DFT results

amorphous InGaZnO4, O atom (bonded to 2 In, 1 Ga and 1 Zn at 1.91 to 2.44 Å), defect-free, quenched sample 7 by LAK on r2SCAN geometries (remark: such values missed their lab check; a learned potential made the glass) → oxygen-17 quadrupolar coupling C_Q -3.38 MHz